Computed values

Task: estimate the scalar-relativistic r²SCAN result for a pair of neutral Te and Ba atoms in vacuum (lowest-energy spin-unrestricted solution found) (remark: spin-contaminated, so the true ground state's may differ).
Answer: net number of unpaired electrons at 0.6 Å 2 and net number of unpaired electrons at 0.9 Å 2

Q: What does scalar-relativistic r²SCAN give for a pair of neutral Tc and Cs atoms in vacuum (lowest-energy spin-unrestricted solution found)?
A: The net number of unpaired electrons at 0.9 Å is 0.00, the net number of unpaired electrons at 1 Å is 0.00, the net number of unpaired electrons at 1.1 Å is 0.00, the net number of unpaired electrons at 1.2 Å is 0.00, the net number of unpaired electrons at 1.3 Å is 2 and the net number of unpaired electrons at 1.4 Å is 2.

Q: What does scalar-relativistic Hartree-Fock give for a pair of neutral Lu and Hf atoms in vacuum (lowest-energy spin-unrestricted solution found) (remark: unlike r2SCAN's)?
A: The net number of unpaired electrons at 0.4 Å is 3, the net number of unpaired electrons at 0.45 Å is 3, the net number of unpaired electrons at 0.8 Å is 1, the net number of unpaired electrons at 0.9 Å is 3, the net number of unpaired electrons at 1.4 Å is 5 and the net number of unpaired electrons at 1.5 Å is 5.

Task: estimate the scalar-relativistic CCSD(T) result for a pair of neutral Te and Lu atoms in vacuum (lowest-energy spin-unrestricted solution found) (remark: unlike r2SCAN's).
Answer: net number of unpaired electrons at 1 Å 1 and net number of unpaired electrons at 1.3 Å 1

Q: What does scalar-relativistic r²SCAN give for a pair of neutral Te and Cs atoms in vacuum (lowest-energy spin-unrestricted solution found) (remark: spin-contaminated, so the true ground state's may differ)?
A: The net number of unpaired electrons at 0.6 Å is 1 and the net number of unpaired electrons at 0.9 Å is 1.

Task: estimate the scalar-relativistic r²SCAN result for a pair of neutral Si and Tc atoms in vacuum (lowest-energy spin-unrestricted solution found).
Answer: net number of unpaired electrons at 0.2 Å 3, net number of unpaired electrons at 0.25 Å 3, net number of unpaired electrons at 0.3 Å 3, net number of unpaired electrons at 0.35 Å 3, net number of unpaired electrons at 0.4 Å 1 and net number of unpaired electrons at 0.45 Å 1

Q: What does scalar-relativistic MP2 give for a pair of neutral N and Re atoms in vacuum (lowest-energy spin-unrestricted solution found) (remark: unlike r2SCAN's)?
A: The net number of unpaired electrons at 1.3 Å is 2 and the net number of unpaired electrons at 1.4 Å is 2.

Task: estimate the scalar-relativistic MP2 result for a pair of neutral Ca and Ba atoms in vacuum (lowest-energy spin-unrestricted solution found) (remark: less sure, as one determinant describes the pair poorly; unlike r2SCAN's).
Answer: net number of unpaired electrons at 3 Å 0.00 and net number of unpaired electrons at 3.25 Å 0.00

Q: What does scalar-relativistic Hartree-Fock give for a pair of neutral Cd and Bi atoms in vacuum (lowest-energy spin-unrestricted solution found) (remark: unlike r2SCAN's)?
A: The net number of unpaired electrons at 0.6 Å is 5, the net number of unpaired electrons at 2.2 Å is 3 and the net number of unpaired electrons at 2.4 Å is 3.

Task: estimate the scalar-relativistic MP2 result for a pair of neutral Tc and Pd atoms in vacuum (lowest-energy spin-unrestricted solution found) (remark: unlike r2SCAN's).
Answer: net number of unpaired electrons at 0.7 Å 5, net number of unpaired electrons at 0.8 Å 5, net number of unpaired electrons at 1 Å 1 and net number of unpaired electrons at 1.6 Å 1

Q: What does scalar-relativistic r²SCAN give for a pair of neutral P and S atoms in vacuum (lowest-energy spin-unrestricted solution found)?
A: The net number of unpaired electrons at 1.5 Å is 1, the net number of unpaired electrons at 1.6 Å is 1 and the net number of unpaired electrons at 1.8 Å is 1.

Task: estimate the scalar-relativistic r²SCAN result for a pair of neutral Ni and Pb atoms in vacuum (lowest-energy spin-unrestricted solution found).
Answer: net number of unpaired electrons at 0.35 Å 4, net number of unpaired electrons at 0.4 Å 2, net number of unpaired electrons at 0.45 Å 2, net number of unpaired electrons at 0.5 Å 2, net number of unpaired electrons at 0.6 Å 2 and net number of unpaired electrons at 0.7 Å 2

Task: estimate the scalar-relativistic PBE0 result for an isolated pair of neutral Sc and Se atoms (lowest electronic state found, spin-unrestricted) (remark: unlike r2SCAN's).
Answer: net number of unpaired electrons at 1.4 Å 1

Q: What does scalar-relativistic PBE0 give for a pair of neutral Ba and Pb atoms in vacuum (lowest-energy spin-unrestricted solution found) (remark: unlike r2SCAN's)?
A: The net number of unpaired electrons at 0.7 Å is 4.

Q: What does scalar-relativistic CCSD(T) give for an isolated pair of neutral As and Y atoms (lowest electronic state found, spin-unrestricted) (remark: unlike r2SCAN's)?
A: The net number of unpaired electrons at 1.3 Å is 0.00.

Q: What does scalar-relativistic Hartree-Fock give for a pair of neutral Ca and Ta atoms in vacuum (lowest-energy spin-unrestricted solution found) (remark: unlike r2SCAN's)?
A: The net number of unpaired electrons at 1 Å is 3, the net number of unpaired electrons at 1.3 Å is 5, the net number of unpaired electrons at 1.4 Å is 5, the net number of unpaired electrons at 1.5 Å is 5 and the net number of unpaired electrons at 1.6 Å is 5.

Q: What does scalar-relativistic LDA give for a pair of neutral Ti and Cr atoms in vacuum (lowest-energy spin-unrestricted solution found) (remark: unlike r2SCAN's)?
A: The net number of unpaired electrons at 0.2 Å is 0.00, the net number of unpaired electrons at 0.7 Å is 0.00 and the net number of unpaired electrons at 1.3 Å is 0.00.

Task: estimate the scalar-relativistic r²SCAN result for a pair of neutral P and Y atoms in vacuum (lowest-energy spin-unrestricted solution found).
Answer: net number of unpaired electrons at 0.2 Å 0.00, net number of unpaired electrons at 0.25 Å 0.00, net number of unpaired electrons at 0.3 Å 0.00, net number of unpaired electrons at 0.35 Å 0.00, net number of unpaired electrons at 0.4 Å 0.00 and net number of unpaired electrons at 0.45 Å 0.00

Q: What does scalar-relativistic LDA give for an isolated neutral O–O atom pair (lowest-energy spin-unrestricted solution found) (remark: unlike r2SCAN's)?
A: The net number of unpaired electrons at 0.35 Å is 0.00, the net number of unpaired electrons at 0.4 Å is 0.00, the net number of unpaired electrons at 0.45 Å is 0.00 and the net number of unpaired electrons at 0.5 Å is 0.00.

Task: estimate the scalar-relativistic MP2 result for a pair of neutral Ga and Bi atoms in vacuum (lowest-energy spin-unrestricted solution found) (remark: unlike r2SCAN's).
Answer: net number of unpaired electrons at 2.2 Å 0.00

Q: What does scalar-relativistic r²SCAN give for a pair of neutral Ni and Sb atoms in vacuum (lowest-energy spin-unrestricted solution found)?
A: The net number of unpaired electrons at 1.3 Å is 3, the net number of unpaired electrons at 1.4 Å is 3, the net number of unpaired electrons at 1.5 Å is 1, the net number of unpaired electrons at 1.6 Å is 1, the net number of unpaired electrons at 1.8 Å is 1 and the net number of unpaired electrons at 2 Å is 1.

Q: What does scalar-relativistic r²SCAN give for a pair of neutral Se and Sr atoms in vacuum (lowest-energy spin-unrestricted solution found)?
A: The net number of unpaired electrons at 1.4 Å is 0.00, the net number of unpaired electrons at 1.5 Å is 2, the net number of unpaired electrons at 1.6 Å is 2, the net number of unpaired electrons at 1.8 Å is 0.00, the net number of unpaired electrons at 2 Å is 0.00 and the net number of unpaired electrons at 2.2 Å is 0.00.

Q: What does scalar-relativistic MP2 give for a pair of neutral Al and Sn atoms in vacuum (lowest-energy spin-unrestricted solution found) (remark: unlike r2SCAN's)?
A: The net number of unpaired electrons at 0.3 Å is 1.

Task: estimate the scalar-relativistic MP2 result for a pair of neutral B and Lu atoms in vacuum (lowest-energy spin-unrestricted solution found) (remark: unlike r2SCAN's).
Answer: net number of unpaired electrons at 0.2 Å 2